Compound & Case & Method & Remark & Result \\
\hline
amorphous InGaZnO4 of low density (5.24 g/cm³) & In atom (neighbours O at 2.02, 2.07, 2.11 and 2.17 Å; nearest metal Zn at 3.25 Å; 4.5 Å from the defect) at an O vacancy (charge +1; the missing O was bonded to 1 Ga and 3 Zn; nearest metals Ga at 1.8 Å, Zn at 2.5 Å, Zn at 2.5 Å, Zn at 2.7 Å and Zn at 3.7 Å) & LAK on r2SCAN geometries & a learned potential made the glass; this form is never the stable one in HSE06 & s-projected atomic spin population (PAW sphere) 0.002 electrons; l = 1 projected spin population in the atom's PAW augmentation sphere 0.000 electrons; d contribution to the atomic spin moment inside the PAW sphere 0.000 electrons \\
amorphous indium-zinc oxide (5:1 In:Zn) & In atom (neighbours O at 2.06, 2.10, 2.12, 2.27 and 2.42 Å; nearest metal In at 3.24 Å; 2.0 Å from the defect) at an O vacancy (charge +1; the missing O was bonded to 3 In; nearest metals In at 1.9 Å, In at 2.0 Å, In at 2.1 Å, In at 3.5 Å and In at 3.8 Å) & LAK on r2SCAN geometries & a learned potential made the glass; it may ionize in a larger cell; this form is never the stable one in HSE06 & s-projected atomic spin population (PAW sphere) 0.033 electrons; l = 1 projected spin population in the atom's PAW augmentation sphere 0.025 electrons; d contribution to the atomic spin moment inside the PAW sphere 0.008 electrons \\
amorphous indium gallium zinc oxide with an atomic ratio of In:Ga:Zn = 1:3:2 & Zn atom (neighbours O at 1.93, 2.03, 2.03 and 2.05 Å; nearest metal Ga at 2.73 Å; 4.69 Å from the defect) at an O vacancy (charge +1; the missing O was bonded to 1 In, 1 Ga and 2 Zn; nearest metals Ga at 1.6 Å, Zn at 1.8 Å, In at 2.6 Å, Zn at 2.8 Å and Ga at 3.4 Å) & r2SCAN & a learned potential made the glass; this form is never the stable one in HSE06 & s-projected atomic spin population (PAW sphere) 0.003 electrons; l = 1 projected spin population in the atom's PAW augmentation sphere 0.003 electrons; d contribution to the atomic spin moment inside the PAW sphere 0.003 electrons \\
amorphous indium-gallium oxide (1:2 In:Ga) & O atom (neighbours Ga at 1.86 Å (which has 3 O), Ga at 1.89 Å (4 O), Ga at 2.00 Å (4 O); 2.86 Å from the defect) at an O vacancy (charge +1; the missing O was bonded to 1 In and 2 Ga; nearest metals Ga at 1.5 Å, Ga at 2.1 Å, In at 2.2 Å, Ga at 3.4 Å and Ga at 3.4 Å) & r2SCAN & a learned potential made the glass; this form is never the stable one in HSE06 & s-projected atomic spin population (PAW sphere) 0.004 electrons; l = 1 projected spin population in the atom's PAW augmentation sphere 0.077 electrons \\
amorphous gallium-zinc oxide (1:1 Ga:Zn) & O atom (neighbours Ga at 1.85 Å (which has 3 O), Zn at 1.88 Å (3 O), Zn at 1.92 Å (4 O); 3.3 Å from the defect) at an O vacancy (charge +1; the missing O was bonded to 3 Ga; nearest metals Ga at 1.9 Å, Ga at 2.3 Å, Zn at 2.8 Å, Ga at 3.0 Å and Zn at 3.4 Å) & HSE06 on r2SCAN geometries & a learned potential made the glass; this form is never the stable one in HSE06 & s-projected atomic spin population (PAW sphere) 0.007 electrons; l = 1 projected spin population in the atom's PAW augmentation sphere 0.048 electrons \\
amorphous indium gallium zinc oxide with an atomic ratio of In:Ga:Zn = 1:1:2 & O atom (neighbours Ga at 1.93 Å (which has 3 O), Zn at 2.03 Å (4 O), In at 2.19 Å (5 O), In at 2.33 Å (7 O); 2.81 Å from the defect) at an O vacancy (charge +1; the missing O was bonded to 1 In, 1 Ga and 1 Zn; nearest metals Ga at 1.6 Å, In at 2.0 Å, Zn at 2.4 Å, Zn at 3.2 Å and Zn at 3.3 Å) & r2SCAN & a learned potential made the glass; this form is never the stable one in HSE06 & s-projected atomic spin population (PAW sphere) 0.005 electrons; l = 1 projected spin population in the atom's PAW augmentation sphere 0.051 electrons \\
amorphous Ga2O3 & H atom (neighbours Ga at 1.58 Å (which has 3 O); nearest O at 2.79 and 2.94 Å) at an O vacancy holding one H (charge 0; as H on metal; the missing O was bonded to 3 Ga; nearest metals Ga at 1.9 Å, Ga at 2.0 Å, Ga at 2.4 Å, Ga at 3.4 Å and Ga at 3.6 Å) & r2SCAN & a learned potential made the glass; it may ionize in a larger cell; this form is never the stable one in HSE06 & s-projected atomic spin population (PAW sphere) -0.009 electrons \\